Calculated properties

Calculations on MnSnVO6 (P2/c) with HSE06+D3 yield a calculated E_g^dir of 1.72 eV and a density of 5.68 g/cc.